compound & symmetry & case & theory & remark & result \\
\hline
amorphous In-Zn oxide (In:Zn = 2:1) & - & O atom (bonded to 2 In and 2 Zn; 2.50 Å from the defect) at an O vacancy with one H 4.4 Å away (charge -1; as H on metal; the missing O was bonded to 2 In and 2 Zn; the metals nearest to the vacant site are In at 1.8 Å, In at 2.0 Å, Zn at 2.2 Å, Zn at 3.2 Å and In at 3.5 Å) & LAK on r²SCAN geometries & such values missed their lab check; a learned potential made the glass; the structure isn't a minimum in HSE06; it may ionize in a larger cell; metals trap two of the electrons, and in HSE06 such forms are almost never as stable as charge +1 & ¹⁷O NMR quadrupolar coupling parameter C_Q 1.87 MHz \\
added boron atom in amorphous Ti$_{60}$Ni$_{40}$ & - & in one cell, at the highest saddle of the easiest endless path, with nearby atoms Ni 1.88, Ni 1.93, Ti 2.17, Ti 2.23, Ti 2.25, Ti 2.41 Å away, without zero-point energy & r²SCAN & not checked against measurements; a most stable site has a host atom moved to another place, and a lower one may have been missed; the chain of hops may not join up in DFT; a learned potential made the glass & diffusion activation energy 2.08 eV \\
antipolar Pbca-HfO$_{2}$ with 6.25% of the host cations replaced by thulium and 1.56% of the oxygen sites left vacant to compensate & - & fully relaxed, single Hf$_{30}$Tm$_{2}$O$_{63}$ SQS & r²SCAN & not checked against measurements & energy relative to the polar o-phase (Pca2_1) -12.3 meV per formula unit \\
amorphous In-Zn oxide (In:Zn = 1:3) & - & Zn atom (bonded to 3 O; to 4 O without the defect; 2.20 Å from the defect) at an O vacancy with one H 2.2 Å away (charge -1; as H on metal; the missing O was bonded to 1 In and 3 Zn; the metals nearest to the vacant site are Zn at 1.6 Å, In at 1.9 Å, Zn at 2.1 Å, Zn at 2.2 Å and Zn at 3.2 Å) & HSE06 on r²SCAN geometries & such values missed their lab check; a learned potential made the glass; the structure isn't a minimum in HSE06; it may ionize in a larger cell; metals trap two of the electrons, and in HSE06 such forms are almost never as stable as charge +1 & C_Q (e²qQ/h) of ⁶⁷Zn 45.0 MHz \\
amorphous indium gallium zinc oxide with an atomic ratio of In:Ga:Zn = 3:1:2 & - & O atom (bonded to 4 In; 2.79 Å from the defect) at an O vacancy holding two H (charge 0; as two H on metals; the missing O was bonded to 4 In; nearest metals In at 2.1 Å, In at 2.2 Å, In at 2.5 Å, In at 2.5 Å and Ga at 3.6 Å) & r²SCAN & such values missed their lab check; a learned potential made the glass & ¹⁷O NMR quadrupolar coupling parameter C_Q -1.70 MHz; asymmetry parameter η of the electric field gradient tensor 0.87 \\
NH$_{2}$/NH-terminated β-Si$_{3}$N$_{4}$(0001) (6.0 NH$_{2}$/nm², 6.0 NH/nm²) & - & etch step (*N)2(*NH)TiF + HF(g) → (*N)2TiF2···*NH2 (HF adding across the Ti-N back bond (to *NH); Ti in place of the reacting Si atom), 1.50 nm² surface cell & transition-state theory on r²SCAN+rVV10 & this method missed its lab check on barriers & log₁₀ of the barrier-crossing rate (s⁻¹ per free site) from the gas phase at 250 °C and 1 Torr 3.2; log₁₀ of the barrier-crossing rate (s⁻¹ per free site) from the gas phase at 600 °C and 1 Torr 3.1; log₁₀[k(25 °C)/s⁻¹] for reaction from the adsorbed complex 1.2; log₁₀[k(250 °C)/s⁻¹] for reaction from the adsorbed complex 6.2; log₁₀[k(600 °C)/s⁻¹] for reaction from the adsorbed complex 8.8 \\
hafnium silicate (HfSiO$_{4}$) & I4$_{1}$/amd & Bi$_{\mathrm{Hf}}$, charge 0, spin 1/2, about D2d symmetry, nucleus: Si with 4 O at 1.62 to 1.63 Å, 3.67 Å from the atom with the most spin, mean of 4 alike & PBEsol on HSE06 geometries & the isotropic part lacks core polarization & isotropic part of the ²⁹Si hyperfine tensor -7.27 MHz; A$_{dip}$(²⁹Si) (A∥ = A$_{iso}$ + 2A_dip) -1.32 MHz \\
amorphous In-Ga-Zn oxide (In:Ga:Zn = 1:4:1) & - & O atom (neighbours Ga at 1.95 Å (which has 5 O), Ga at 2.10 Å (5 O), In at 2.14 Å (5 O), In at 2.17 Å (6 O); 2.45 Å from the defect) at an O vacancy (charge 0; the missing O was bonded to 1 In, 2 Ga and 1 Zn; nearest metals Ga at 1.5 Å, Zn at 1.7 Å, Ga at 2.3 Å, In at 2.3 Å and Ga at 3.5 Å) & HSE06 on r²SCAN geometries & such values missed their lab check; a learned potential made the glass & ¹⁷O NMR quadrupolar coupling parameter C_Q -2.38 MHz; asymmetry parameter η of the electric field gradient tensor 0.43 \\
Ca-substituted ZnO in the layered hexagonal phase, kept flat, with Ca at 8.33% cation-site occupancy & - & 0% biaxial strain relative to the wurtzite phase's (0001) plane, one Zn$_{44}$Ca$_{4}$O$_{48}$ SQS cell & r²SCAN+rVV10 & not checked against measurements & unit-cell edge length a 3.271 angstrom; lattice parameter c 4.855 angstrom \\
(CH$_{3}$)$_{3}$CNH$_{2}$* dissociation to CH$_{3}$C(CH$_{2}$)(CH$_{3}$)NH$_{2}$* and H* on Rh(111) with 1.9 preadsorbed methylcyclopentadienyl groups per nm² & - & surface cell area 1.57 nm² & r²SCAN+rVV10//rev-vdW-DF2 & the same calculation in rev-vdW-DF2 missed its lab check on clean surfaces' barriers; any barrier to entering the layer is left out; the slab's lower magnetic state isn't used & transition-state energy relative to the gas-phase reactant -0.65 eV \\
interstitial Ta atom in organosilicate glass (SiCOH) with 25% CH$_{2}$ bridges & - & charge state +2, E$_{F}$ at midgap, averaged over the lowest-energy site of each cell & r²SCAN+rVV10 on r²SCAN geometries & not checked against measurements; the glass is a bond-switching model & solution energy with bulk tantalum as the reference state 5.70 eV; dissolution energy with respect to a free Ta atom -2.61 eV \\
the first transition state in the aqueous cleavage of the Ge-Ge bond of GeH(GeH3)(OH)-GeH3 (a cluster model of germanium) by F⁻ with NH4⁺ & - & 3 further explicit waters, etchant at 1 mol/L, its parts already together, direct path with no adduct; at this point: Ge-F forms and Ge-Ge breaks & B3LYP-D4/C-PCM & - & Ge(central)–Ge(leaving) bond length 3.237 angstrom; imaginary frequency magnitude 43 1/cm; Ge-F distance (forming bond) 1.857 angstrom; angle between the forming bond and the leaving-group bond 166 deg \\
an O vacancy near the interface of Si4O5N2 on Si(001) & - & 0.3 Å into the amorphous Si4O5N2 from interface 1, total charge 0, reaction: Si-Si + H2S → Si-SH + H-Si & r²SCAN & one path at one site in one model; only H's modes are counted; not checked against measurements & vibrational zero-point term in the forward activation barrier for ¹H -0.110 eV; ZPE(TS) − ZPE(initial state), D isotope -0.078 eV; ZPVE correction to the reverse reaction barrier with H -0.083 eV; zero-point energy correction to the reverse barrier for deuterium -0.058 eV; ZPE correction to the reaction energy (H) -0.027 eV; change in reaction energy due to zero-point energy, deuterated -0.019 eV \\
amorphous oxide of Ga and Zn in the atomic ratio 5:1 & - & O atom (bonded to 3 Ga; 3.93 Å from the defect) at interstitial H (charge +1; as a hydroxyl; nearest metals Ga at 2.4 Å, Ga at 2.4 Å, Ga at 2.8 Å, Zn at 2.9 Å and Ga at 3.0 Å) & r²SCAN & such values missed their lab check; a learned potential made the glass & ¹⁷O NMR quadrupolar coupling parameter C_Q 6.25 MHz; asymmetry parameter η of the electric field gradient tensor 0.23 \\
θ-Al2O3 & C2/m & Ga on Al's site next to a vacancy of Al, charge -2, spin 1/2, on the Al site with 4 O at a mean 1.77 Å and the Al site with 4 O at a mean 1.77 Å, about C1 symmetry, nucleus: O with 4 Al at 1.80 to 2.07 Å, 2.62 Å from the atom with the most spin & DD-PBE0 on HSE06 geometries & - & ¹⁷O isotropic hyperfine coupling constant -7.20 MHz; axial component of the ¹⁷O hyperfine tensor, (A∥ − A$_{iso}$)/2 -5.16 MHz; ¹⁷O quadrupole coupling constant -0.96 MHz; Voronoi atomic spin population ρ 0.026 electrons \\
ditantalum nitride (Ta$_{2}$N) & P$\bar{3}$1m & Zr impurity, chemical potentials bounded by the elemental phases or spontaneous vacancy formation, competing compounds not considered & PBEsol on r²SCAN geometries & the same calculation in r2SCAN missed its lab check & activation energy for Ta-vacancy-mediated diffusion at equilibrium under Ta-rich conditions, referenced to the most stable site 6.40 eV; equilibrium E$_{a}$ for Ta-vacancy-assisted diffusion from the ground-state site, N-rich 4.81 eV \\
aqueous conversion of [RuO2(C2H3O2)(OH)(H2O)] (trigonal bipyramidal, triplet, ligand bound by 1 carboxyl O) to [RuO(C2H3O2)(OH)3(H2O)] (octahedral, singlet, ligand bound by 1 carboxyl O) & - & balanced by liquid water; ligand, in any protonation state: acetate & ωB97M-V/SMD//B3LYP-D4 with no outer waters & not checked against measurements & ΔG°(25 °C) 23.5 kJ mol⁻¹ \\
hydroxylated hexagonal La$_{2}$O$_{3}$(0001) (10.0 OH/nm²) & - & Si atom (in SiH2; bonded to 2 H, and to 2 O of the surface) of reacted SiH2Cl2 (split into SiH2 (on O) and 2 × Cl (on La)), coverage = 0.83/nm2 & HSE06 ΔSCF on r²SCAN+rVV10 geometries & its lab check passed, but had no case like this; one of several forms of this termination; the surface is metastable, as it has a lower form; other products may be lower; a little less sure, as it converged slowly & Si 2p3/2 BE (vs. E$_{vac}$ of the adsorbate-free surface, one-point calibration to experiment) 106.33 eV \\
Al$_{2}$O$_{3}$/Al$_{0.25}$Ga$_{0.75}$N(0001) with N_O near the interface & - & in a-Al$_{2}$O$_{3}$, 0.7 Å from interface 1 with the Ga face (0001) of Al$_{0.25}$Ga$_{0.75}$N, bonded to 2 Al and 1 Ga & HISS & one site in one model; the same calculation in HSE06 missed its lab check & (+2/+1) charge transition level above the VBM of Al$_{0.25}$Ga$_{0.75}$N 1.02 eV; (+1/0) charge transition level above the VBM of Al$_{0.25}$Ga$_{0.75}$N 1.61 eV; (0/-1) charge transition level above the VBM of Al$_{0.25}$Ga$_{0.75}$N 3.00 eV \\
ordered Hf$_{0.5}$Zr$_{0.5}$O$_{2}$ & Pc & W$_{\mathrm{Hf}}$–La$_{\mathrm{Zr}}$, polar orthorhombic phase, Hf and Zr in alternate (001) planes, charge -1, spin 1, about C1 symmetry, nucleus: O with 1 W at 2.10 Å, 2 Zr at 2.15 to 2.32 Å and 1 Hf at 2.21 Å, 2.1 Å from the atom with the most spin & r²SCAN on HSE06 geometries & - & ¹⁷O quadrupole coupling constant -1.55 MHz; Voronoi atomic spin population ρ 0.059 electrons \\
gaseous HfH(NMe2)3 & - & name: tris(dimethylamido)hydridohafnium & G0W0@ωB97X-D3(BJ)//ωB97X-D3(BJ) & not checked against measurements & BE of occupied level 7 (levels counted from the highest, degeneracies grouped) 15.5 eV; BE of occupied level 8 (levels counted from the highest, degeneracies grouped) 16.1 eV; BE of occupied level 9 (levels counted from the highest, degeneracies grouped) 19.8 eV; BE of occupied level 10 (levels counted from the highest, degeneracies grouped) 22.9 eV; BE of occupied level 11 (levels counted from the highest, degeneracies grouped) 27.1 eV; BE of occupied level 12 (levels counted from the highest, degeneracies grouped) 39.1 eV \\
the reaction N2H4* → NH2NH* + H* on Ru(10-15) precovered with 1.2 dmbd per nm² & - & 1.69 nm² cell, dmbd: 2,3-dimethylbutadiene & RPBE//rev-vdW-DF2 & any barrier to entering the layer is left out & transition-state energy relative to the gas-phase reactant -0.24 eV \\
dissociation of adsorbed Co(CO)$_{3}$(NO) into adsorbed Co(CO)$_{2}$(NO) and CO on the Al/Co-terminated CoAl(110) surface bearing 4.4 CH$_{3}$ per nm² & - & surface cell area 0.91 nm² & rev-vdW-DF2 & the saddle has no imaginary mode on a rigid slab; the layer rearranges into a higher form than its reference, and a lower one may exist; further bonds break past the saddle & d(Co–C) at the transition state for the bond being cleaved 2.53 angstrom; net Bader charge on the adsorbate in the activated complex -2.17 e; ZPE correction to the forward barrier 0.00 eV \\
TiN(100) (clean surface) & - & C atom (in C2H6Al; bonded to 3 H and Al; one of 2 alike) of the adsorbed product of the step AlMe3 → AlMe2* + Me*, coverage = 0.86/nm2 & PBEsol ΔSCF on r²SCAN+rVV10 geometries & its lab check passed, but had no case like this; the program warned about the relaxation's electronic state; the product may have lower forms & C 1s core-level binding energy relative to E$_{F}$ (calibrated against one experimental peak) 284.22 eV \\